First-principles data

MgPb2SSe2 (space group #44) by DFT-LDA → formation enthalpy -0.8 eV/atom
TaNb2Au6Ga3 (space group Cmmm) by DFT-LDA (remark: doubtful: it includes the strain energy of another functional's geometry) → formation enthalpy -0.1 eV/atom
alpha-NaFeO2-type HfSrN2 by RPA@r2SCAN → formation enthalpy -1.5 eV/atom
GaNaGeSe2S2 (space group #5) by r²SCAN → formation enthalpy -0.8 eV/atom
K2VBr3F (space group Immm) by GGA-PBEsol (remark: not the ground state) → formation enthalpy -1.7 eV/atom
AlAgTa (space group #74) by PET-OMat-S (machine-learned potential) → formation enthalpy 0.0 eV/atom
AlMoNb2 (space group #40) by HSE → formation enthalpy -0.2 eV/atom
In3AsSb2 (space group #156) by r²SCAN → formation enthalpy -0.3 eV/atom
BiFePbSrO6 (space group #216) by r²SCAN (remark: not the ground state; doubtful: the run may have ended in a false, metastable or unconverged electronic or spin state) → formation enthalpy -1.6 eV/atom
W3PN2 (space group #155) by GGA-PBEsol → formation enthalpy -0.1 eV/atom
Hg2OS (space group #8) by GGA-PBEsol → formation enthalpy -0.2 eV/atom
Ga4HgZnAg2Sm2 (space group #21) by PET-OMat-S (machine-learned potential) → formation enthalpy -0.4 eV/atom
Zn6AuCa2 (space group #164) by optB88-vdW → formation enthalpy -0.3 eV/atom
In3Ge (space group I4/mmm) by optB88-vdW → formation enthalpy 0.1 eV/atom
Sn2Ge4Se2Te3S (space group #8) by r²SCAN → formation enthalpy -0.2 eV/atom
ordered Ba0.5Sr0.5 (space group #194) by r²SCAN → formation enthalpy 0.0 eV/atom
Al5GaP3As3 (space group #25) by DFT-LDA (remark: doubtful: it includes the strain energy of another functional's geometry) → formation enthalpy -0.5 eV/atom
PbTl2Cl6 (space group #164) by r2SCAN+rVV10 (remark: doubtful: it relaxed to a cell whose proportions differ from the given one's by over 8%) → formation enthalpy -1.1 eV/atom
In2CdS4 (space group #111) by N12 → formation enthalpy -0.5 eV/atom
CuNiCa (space group #74) by MS-PBEl (remark: doubtful: it includes the strain energy of another functional's geometry) → formation enthalpy -0.1 eV/atom
CuGe2As3 (space group Imm2) by r2SCAN+SOC (remark: doubtful: it includes the strain energy of another functional's geometry) → formation enthalpy -0.1 eV/atom
GaAlAg4Pd4 (space group #65) by r2SCAN-L → formation enthalpy -0.4 eV/atom
AgAlSiTe4 (space group I-4) by DFT-LDA → formation enthalpy -0.2 eV/atom
NiRuTa2 (space group #123) by DFT-LDA → formation enthalpy -0.2 eV/atom